Calculated properties

subsurface interstitial H under the Cu(111) surface, 2.0 H atoms/nm², most stable site 2.15 to 4.3 Å deep | rev-vdW-DF2 | largest displacement of a host atom: 0.06 Å | strain energy of the host lattice: 0.07 eV